Calculated properties

Q: What does DFT (PBEsol) give for Rb2Mg8YLuSb8 in C2/m (biaxial ε_∥ = -1%, (001) plane)?
A: The maximum first-shell bond length around magnesium is 3.321 Å and the (001) out-of-plane strain is 0.721 %.

Q: What does DFT (PBEsol) give for Pb4Mg4S7Se in Cm (+1% biaxial strain in the (100) plane)?
A: The maximum first-shell bond length around magnesium is 2.636 Å and the (100) out-of-plane strain is -1.026 %.

Q: What does DFT (PBEsol) give for MgW in Cmmm (biaxial ε_∥ = -2%, (010) plane)?
A: The maximum first-shell bond length around magnesium is 3.288 Å and the (010) out-of-plane strain is 1.318 %.

Task: estimate the DFT (PBEsol) result for MgZn3O4 in Amm2 (biaxial ε_∥ = -2.4%, (010) plane).
Answer: maximum first-shell bond length around magnesium 1.979 Å and (010) out-of-plane strain 2.660 %

Q: What does DFT (PBEsol) give for Mg6Zn2Te7Se in Imm2?
A: The maximum first-shell bond length around magnesium is 3.124 Å.

Task: estimate the DFT (PBEsol) result for Mg5In2 in C2/m (biaxial ε_∥ = +2%, (100) plane).
Answer: maximum first-shell bond length around magnesium 3.871 Å and (100) out-of-plane strain -1.813 %

Q: What does DFT (PBE) give for MgCd5S3Te3 in Pm (biaxial ε_∥ = +3.6%, (001) plane)?
A: The maximum first-shell bond length around magnesium is 2.943 Å and the (001) out-of-plane strain is -2.684 %.

Q: What does DFT (PBEsol) give for magnesium metasilicate (MgSiO3) in Cm (biaxial ε_∥ = +0.75%, (100) plane)?
A: The maximum first-shell bond length around magnesium is 2.339 Å and the (100) out-of-plane strain is -1.651 %.

Q: What does DFT (PBEsol) give for Mg2GeSiN4 in Pc (pressure: 2.5 GPa)?
A: The maximum first-shell bond length around magnesium is 2.100 Å and the (V − V_0)/V_0 is -1.452 %.

Q: What does r2SCAN meta-GGA give for MgZnSiO4 in Imma (+2.4% [010] uniaxial strain)?
A: The maximum first-shell bond length around magnesium is 2.084 Å and the mean strain normal to the load axis is -0.667 %.

Q: What does DFT-LDA give for MgAg2 in Immm (-2.25% [001] uniaxial strain)?
A: The maximum first-shell bond length around magnesium is 3.019 Å and the mean strain normal to the load axis is 0.857 %.

Task: estimate the r2SCAN+D3(BJ) result for MgSnO2 in Imma (-2.4% [010] uniaxial strain).
Answer: maximum first-shell bond length around magnesium 1.974 Å and mean strain normal to the load axis 0.971 %

Task: estimate the DFT (PBE) result for MgZnSSe in Pmm2 (-1% [001] uniaxial strain).
Answer: maximum first-shell bond length around magnesium 2.561 Å and mean strain normal to the load axis 0.384 %

Task: estimate the DFT (PBE) result for MgSeO4 in Cmcm (+3% biaxial strain in the (001) plane).
Answer: maximum first-shell bond length around magnesium 2.216 Å and (001) out-of-plane strain -1.833 %

Task: estimate the DFT (PBEsol) result for Mg2GeSiO6 in Cc (biaxial ε_∥ = -2.4%, (010) plane).
Answer: maximum first-shell bond length around magnesium 2.311 Å and (010) out-of-plane strain 2.124 %

Task: estimate the DFT (PBEsol) result for Mg3ZnO4 in Cmmm (biaxial ε_∥ = +1.2%, (001) plane).
Answer: maximum first-shell bond length around magnesium 2.138 Å and (001) out-of-plane strain -0.616 %